{"compound": "the asymmetric 41.0° grain boundary (1 -11 7)/(3 -3 1) (Σ57) in bcc Mo", "method": "r²SCAN", "excess volume per area, ΔV/A [Å]": 0.23, "smallest distance between two Mo atoms [Å]": 2.40}